Computed values

Zr₄CN₃ (P3m1), spin-orbit: if heavy by DFT (r2SCAN) => lowest principal value of ρ_e-ph at 300 K from r2SCAN with any correction for spin-orbit interaction 32.20 μΩ·cm, ratio of worst-direction to best-direction resistivity in r2SCAN, after any SOC correction 1.62, phonon-limited resistivity at 77 K from the Ziman formula (r2SCAN, including any spin-orbit correction) 3.23 μΩ·cm, phonon-limited TCR at 300 K (r2SCAN, including any SOC correction) 0.450 % per K, electron transport relaxation time τ_tr at 300 K (Drude model, r2SCAN, incl. any SOC correction) 7.8 fs, Drude plasma energy at the r2SCAN level, with any correction for the spin-orbit interaction 3.80 eV
(102)-oriented ordered Hf₀.₅Zr₀.₅Cu surface (P4mm) by DFT (r2SCAN) => specific surface energy 1.88 J/m^2
Ti₄Hg₂BiAgO₁₂ (Immm) by r2SCAN+rVV10 => net magnetization 0.00 μ_B/atom
ZnAg₄Ba (P-6m2) by DFT (r2SCAN) => cell volume per atom 22.2 Å3/atom